Calculated properties

Within PBEsol on rescaled r²SCAN geometries, a free-standing 0.71 nm thick (100) film of cubic cobalt disilicide (CoSi₂) in Fm3̄m (5 atomic planes, Si termination on each side, ordered N adsorption on the top surface at 7.1 atoms nm⁻²) (remark: this method missed its lab check on elements' work functions) is found to have an electron work function W, mean of the top and bottom sides of 4.87 eV.